According to r²SCAN, molybdenum impurity atoms dissolved in hexagonal Ru in P6_3/mmc, #194 (remark: this method missed its lab check on differences between solutes) has an equilibrium activation energy for diffusion by the vacancy mechanism, relative to its most stable site of 5.13 eV.
At the rev-vdW-DF2 on r²SCAN+rVV10 geometries level, one Co atom on substrate-free graphene with a V_6 hole (one C6 ring removed) and one F attached to each of its 6 rim atoms (remark: the same calculation in r2SCAN+rVV10 missed its lab check; a lower state that displaces an atom of the sheet isn't counted) shows a binding energy at the most stable site, relative to the free atom (positive = bound) of 1.28 eV and an energy change from an adatom on the pristine sheet to the most stable site of -0.50 eV.
At the r²SCAN+rVV10//rev-vdW-DF2 level, Br atom transfer from adsorbed SiH3Br to the Si-terminated NbSi2(10-12) surface, leaving SiH3* (remark: not checked against measurements) shows an energy change of the surface reaction, each species adsorbed on its own of -0.86 eV.
According to B3LYP-D4/C-PCM with no outer waters, aqueous [Ru(NH3)(H2O)5]²⁺ (octahedral, singlet) has a d(Ru–NH3) of 2.099 Å, a min. Ru–water bond length of 2.139 Å and a largest Ru–O_w bond distance of 2.183 Å.
According to rev-vdW-DF2, BuPO3H2 adsorbed on bare Cu(111) (adsorbed without dissociation, 0.67/nm²) has a minimum O-Cu distance between adsorbate O and surface Cu of 2.06 Å.
At the r²SCAN+rVV10 level, the reaction BH3(g) → BH2* + H* (dissociative adsorption; BH2 goes to the As atom and H to the Si atom) at the two atoms of one dimer (bare Si and bare As) on clean (001) surface of silicon with 2×1 periodicity (cell cross-section 2.36 nm² parallel to the surface) (remark: this method missed its lab check on barriers; a barrierless path may exist; a higher saddle may lie on the way; the adsorbed state is at another site; the saddle may be that of another motion) shows a barrier height referenced to the adsorbed state of 1.27 eV.
At the r²SCAN+rVV10 level, an MFM capacitor at V = 0 (film: Pca21 Hf0.5Zr0.5O2 (001), both electrodes: Mo (110)) (8 cation planes thick, ordered alloy, bcc Mo strained to fit the film, abrupt single-domain model, polarization counted from cubic fluorite, with La in place of all the outermost cations and 1/2 O removed for each outermost cation at its top interface, polarized away from the top interface, planes counted from the interface that the polarization points away from) (remark: not checked against measurements) shows an out-of-plane polar cation–anion displacement in cation layer 2 of 0.37 Å, an out-of-plane polar cation–anion displacement in cation layer 3 of 0.26 Å, an out-of-plane polar cation–anion displacement in cation layer 4 of 0.26 Å, an out-of-plane polar cation–anion displacement in cation layer 5 of 0.26 Å, an out-of-plane polar cation–anion displacement in cation layer 6 of 0.27 Å and an out-of-plane polar cation–anion displacement in cation layer 7 of 0.26 Å.
At the r²SCAN+rVV10 level, the reaction Si-H* + SiHCl3 → Si-SiHCl2* + HCl on Si(100)-(2×1) with two H per dimer, one on each dimer atom (cell footprint 1.18 nm²) shows a length of the new Si-Si bond in the product of 2.34 Å.
At the transition-state theory on r²SCAN+rVV10 (no better than guessing on published processes) level, the initial uptake of bis(ethylbenzene)molybdenum after the inhibitor (dimethylamino)trimethylsilane (100 Pa; a full layer wherever it stays) on bare Mo(110) surface relative to amorphous SiO2 with 4.1 OH nm⁻² (precursor pressure at the surface 10 Pa) (remark: this method missed its lab check on sticking probabilities; first steps on ideal surfaces, not a film's selectivity; one patch of a glass that a learned potential made; the limits are for a further step that takes 1 s or no time; the slab has a lower form; this approach missed its lab check on selectivity; uptake on Mo(110) is rough; uptake on SiO2 is rough) shows a log10 uptake-rate ratio, Mo(110) over SiO2, at 150 °C (lower bound) of 31.8, a log10 uptake-rate ratio, Mo(110) over SiO2, at 250 °C (lower bound) of 25.6, an upper bound on log10 of the uptake-rate ratio, Mo(110) to SiO2, at 150 °C of 40.4 and an upper bound on log10 of the uptake-rate ratio, Mo(110) to SiO2, at 250 °C of 35.3.
At the rev-vdW-DF2 level, an adlayer of SiCl on Si-terminated C54-TiSi2(111) (1.36 nm² cell) shows a Φ at 0.7 adsorbates per nm² of 4.80 eV, an adsorbate Bader charge, averaged over the adlayer, at 0.7 adsorbates/nm² of -0.38 e, a Φ at 7.3 adsorbates per nm² of 5.53 eV and an adsorbate Bader charge, averaged over the adlayer, at 7.3 adsorbates/nm² of -0.19 e.
According to transition-state theory on rev-vdW-DF2//r²SCAN+rVV10 (no better than guessing on published processes), the initial uptake of tricarbonyl(trimethylenemethane)ruthenium after the inhibitor acetylacetone (enol) (100 Pa; a full layer wherever it stays) on Cu2O(100) (native Cu oxide model, 5.6 bridging OH/nm²) vs. a-SiO2 (4.1 OH/nm²) (precursor pressure at the surface 10 Pa) (remark: this method missed its lab check on sticking probabilities; first steps on ideal surfaces, not a film's selectivity; one patch of a glass that a learned potential made; the limits are for a further step that takes 1 s or no time; the reference surface relaxed to a lower form; the slab has a lower form; this approach missed its lab check on selectivity; uptake on oxidised Cu is rough) has a lower limit of the base-10 logarithm of the rate of uptake on oxidised Cu relative to that on SiO2 at 250 °C of -15.5, a lower limit of the base-10 logarithm of the rate of uptake on oxidised Cu relative to that on SiO2 at 350 °C of -12.9, an upper bound on log10(r_ox-Cu/r_SiO2) at 250 °C of -13.1 and an upper bound on log10(r_ox-Cu/r_SiO2) at 350 °C of -8.9.
At the r²SCAN level, the W_{In}–O_{i} pair in monoclinic GaInO4Zn in P2/m, #10 (Ga and Zn ordered in rows, charge +1, on the In site with 6 O at 2.17 to 2.23 Å, atom: In with 5 O at 2.08 to 2.28 Å, 2.1 Å from the defect) shows a ground-state q_Bader(In) of 1.90 e and a defect-induced change in the Bader charge on indium of -0.04 e.
According to CCSD(T)//ωB97X-D3(BJ), the fragmentation of gaseous MoO(NH2) into MoO and NH2⁻ upon electron capture (remark: not checked against measurements; some of this molecule's thresholds have a large triples correction) has a thermochemical onset at 0 K of 3.33 eV.
At the optB86b-vdW level, monolayer WSe2 on a polar monolayer of α-In2Se3-type Ga2Se3 (2×2 on √3×√3 cells, rotated by 30°, the polar layer strained to fit, the polar layer's dipole towards WSe2, which lies on its fourfold side) (remark: not checked against measurements) shows a valence band edge E_v relative to the vacuum above the top surface of -5.071 eV and a conduction band edge with respect to the vacuum level above the slab of -4.009 eV.
According to ωB97X-D3(BJ), the reactant complex of the gas-phase reaction HfCp2Cl2 + Si(OH)(NH2)3 → Hf(OSi(NH2)3)Cp2Cl + HCl (singlet; second reactant: a molecular model of a silanol on nitride; surface modeled: silicon nitride) has a distance between the Hf and Cl atoms whose bond is broken in the reaction of 2.43 Å, a Mayer bond order (MBO) of the Hf–Cl bond cleaved during the reaction of 0.93, a distance between the H and O atoms whose bond is broken in the reaction of 0.97 Å, a Mayer bond order (MBO) of the H–O bond cleaved during the reaction of 0.88, a distance between the Hf and O atoms that become bonded in the reaction of 4.13 Å and a Hf-O Mayer bond order (bond formed by the reaction) of 0.03.
At the rev-vdW-DF2//r²SCAN+rVV10 level, the reaction O(surface) + 2 HF(g) → 2 F(surface) + H2O(g) on fluorine-modified In2O3(111) (bixbyite, bare starting surface, 5.1 substitutions/nm², each replacing one O with 2 F) (simulation cell with a 1.78 nm² cross-section parallel to the surface) (remark: not checked against measurements; a rebuilt layer, which a real surface needn't reach) shows a mean differential reaction energy over the range from zero to this coverage of -1.39 eV and a mean reaction energy between 3.4 nm⁻² and this coverage of -1.13 eV.
At the RPBE on r²SCAN geometries level, Ag on Ru's site in amorphous Ru50Ta50 (mean over sites) (remark: not checked against measurements; a learned potential made the glass; only 2 sites gave a value) shows a substitution energy relative to bulk Ag and bulk Ru of 1.43 eV.
At the r²SCAN level, an O atom (bonded to 1 In and 3 Zn; 3.10 Å from the defect) at an O vacancy (charge 0; the missing O was bonded to 1 In and 3 Zn; nearest metals In at 1.9 Å, Zn at 2.0 Å, Zn at 2.5 Å, Zn at 2.6 Å and Zn at 3.3 Å) in amorphous In-Zn oxide (In:Zn = 1:2) (remark: not checked against measurements; a learned potential made the glass; the structure isn't a minimum in HSE06; includes a lasting rearrangement of the glass; with the core hole its sign may differ) shows an initial-state O 1s core-level binding energy shift relative to the O average in the defect-free film of -0.24 eV and an initial-state O 1s core-level binding energy shift relative to the same atom in the defect-free structure of -0.08 eV.
At the ωB97M-V/C-PCM//B3LYP-D4 level, aqueous Sn-O scission with HF2⁻ as the etching species (Sn(OH)3-OSn(OH)3 cluster for SnO2) (no further explicit waters, etchant at 1 mol/L, an alternative to the lowest path found, a path on which the metal first binds the new group) (remark: this method missed its lab check; the metal has fewer neighbors than in many solids, so may react far more easily than its film; the metal may hold too few waters; with so few waters the separated reactants lie too high, so the etchant seems too reactive; ωB97M-V's barriers on metals are below measured ones; forms with a further bridge, which can be much lower, were left out) shows a ΔG‡ at 25 °C (maximum rise in G from the reactants or any prior minimum) of 122.7 kJ mol⁻¹.
According to harmonic transition-state theory on optB88-vdW//rev-vdW-DF2, the elementary step HCN* → CN* + H* at the Co/Si-terminated (110) surface of CoSi2 (remark: the same calculation in rev-vdW-DF2 missed its lab check on barriers) has a log10 k_fwd (s⁻¹) at 200 °C of 4.8, a log10 k_fwd (s⁻¹) at 300 °C of 6.2, a log10 k_fwd (s⁻¹) at 400 °C of 7.3, a log10 of the reverse rate constant in s⁻¹ at 300 °C, per site at unit coverages of 8.3 and a log10 of the reaction probability per incident gas molecule at 300 °C of -0.1.
At the r²SCAN+rVV10//rev-vdW-DF2 level, the decomposition of surface-bound SiH2F to surface-bound SiHF and hydrogen adatom on Rh(211) (remark: the same calculation in rev-vdW-DF2 missed its lab check; a bond is so stretched that an adsorbate may be little more than its pieces; the slab's lower magnetic state isn't used) shows an energy barrier for the surface reaction from the adsorbed initial state of 0.01 eV.
At the optB88-vdW//rev-vdW-DF2 level, CH3NCCH2 on the Ru/Si-terminated CsCl-type RuSi(110) surface (remark: the same calculation in rev-vdW-DF2 missed its lab check on binding energies) shows an adsorption free energy in the harmonic approximation at 200 °C and 10 Pa of -0.29 eV, an adsorption free energy in the harmonic approximation at 300 °C and 10 Pa of 0.01 eV and an adsorption free energy in the harmonic approximation at 400 °C and 10 Pa of 0.31 eV.
According to HSE06 on r²SCAN geometries, an O atom (neighbours Ga at 1.83 Å (which has 4 O), Ga at 1.88 Å (4 O), Ga at 1.92 Å (5 O); 2.4 Å from the defect) at an O vacancy (charge 0; the missing O was bonded to 2 In and 2 Ga; nearest metals In at 1.9 Å, Ga at 2.2 Å, In at 2.3 Å, Ga at 2.4 Å and In at 2.9 Å) in In-Ga-Zn oxide (amorphous, 3:2:1 metal atomic ratio) (remark: such values missed their lab check; a learned potential made the glass) has a ¹⁷O quadrupolar coupling constant C_Q of 5.79 MHz and a quadrupolar asymmetry parameter η_Q of 0.48.
According to GGA-PBEsol, perovskite CaTiO3 with 1 Sc for Ti and 1 F for O in 8 formula units (lowest arrangement found, stress-free, space group P1, pseudocubic axes a ≤ b ≤ c) (remark: not checked against measurements; functionals disagree on how polar it is; includes local shifts around the defects) has a mean Ti polar displacement along the a axis of 0.023 Å, an average polar shift of Ti in the b direction of 0.029 Å and a mean polar displacement Δ_Ti along c of 0.032 Å.
According to B3LYP-D4/C-PCM with 12 explicit outer waters, [WO2(H3SiO4)(OH)(H2O)2] (solvent: water) (octahedral, singlet, ligand bound by 1 O, protonated at O ×3; ligand, in any protonation state: silicate) has an average distance from tungsten to the oxygen donor atoms of the ligand of 1.933 Å, an average W–O(oxo) bond length of 1.744 Å, a mean bond length ⟨W–OH⟩ of 1.951 Å, a mean W–O(water) bond distance of 2.295 Å, a H-bond count with outer waters (solute as donor) of 7 and a number of H-bonds accepted by the solute from the outer waters of 6.
According to r²SCAN+rVV10, one Nb atom on substrate-free monolayer 1H-WS2 with one vacant W site (remark: not checked against measurements; the atom falls into the opening, which then holds it; leaving the opening costs more) has a cross-layer diffusion barrier starting at the landing site of 0.00 eV.
At the transition-state theory on r²SCAN+rVV10 level, the reaction OH* + nPrCOOH → C4H7O2* + H2O (nPrCOOH = butanoic acid) on SiOCH, modeled as methylated amorphous SiO2 with 2.8 Si-CH3 and 1.4 OH per nm² (at a gas pressure of 10 Pa, in a 1.45 nm² simulation cell) (remark: not checked against measurements; one patch of a glass that a learned potential made; the slab may have a lower form) shows an E_a,des of the gaseous product at 250 °C (Arrhenius) of 0.28 eV, a log10 of the pre-exponential of the product desorption step in s⁻¹ at 250 °C of 14.7 and a log10 k_des (k_des in s⁻¹) for the gaseous product at 250 °C of 12.0.
At the rev-vdW-DF2 level, atomic P on the stepped Mo(321) surface (P coverage 1.8 atoms/nm², lowest-energy site) shows a maximum relaxation distance of any host atom of 0.11 Å and a host strain energy E_strain of 0.16 eV.
According to r²SCAN+rVV10, a Hf atom (in Cl3Hf; bonded to 3 Cl, and to Si of the surface) of the adsorbed product of the step Si-H* + HfCl4 → Si-HfCl3* + HCl on Si0.5Ge0.5(100)-(2×1):H with one H per dimer atom (surface coverage 0.82 nm⁻²) (remark: one random arrangement of the alloy; the product may have lower forms) has a shortest Hf–Cl bond length of 2.30 Å, a Hf-Cl bond length (max) of 2.31 Å, a d(Hf–Si_surf) of 2.64 Å and a vertical distance above the highest heavy atom of the adsorbate-free surface of 2.6 Å.
According to DD-r²SCAN, the B_{C}–V_{C} pair in 4H-CSi (energetically preferred configuration in each charge state) (remark: not checked against measurements) has a minimum principal component of the elastic dipole tensor for q = 0 (positive = expansive) of -2.8 eV, a median of the three elastic dipole tensor eigenvalues for the defect with charge 0 (positive when the crystal tends to expand) of 2.9 eV and a largest principal value of the elastic dipole tensor in charge state 0 (positive for lattice expansion) of 15.3 eV.
At the r²SCAN level, N on O's site in amorphous Ga-Zn oxide (Ga:Zn = 1:5) (at an O site originally bonded to Zn at 1.82 Å, Zn at 2.05 Å, Zn at 2.12 Å, Zn at 2.18 Å) (remark: a learned potential made the glass; not checked against measurements, and a related check on crystals missed; one site in one model) shows a charge-state transition level (-1/+1) referenced to the VBM of 0.26 eV.
At the r²SCAN-D4/SMD//B3LYP-D4 level, the aqueous reaction Zn(OH)(H2O)2-OGa(OH)2(H2O) + HCl (Zn-O scission, cluster model of In, Ga, Zn or Sn oxide, e.g. IGZO, ITO) (route starting with metal binding of the new group, in 1 M pre-associated etchant with 3 extra explicit solvent waters) (remark: this method missed its lab check; the change with temperature is unreliable; the metal has fewer neighbors than in many solids, so may react far more easily than its film; the metal may hold too few waters; ωB97M-V's barriers on metals are below measured ones; forms with a further bridge, which can be much lower, were left out) shows a decadic logarithm of the Eyring–Polanyi rate per bond in s⁻¹ at 80 °C with the pre-formed etchant complex at 1 mol dm⁻³ of 9.6.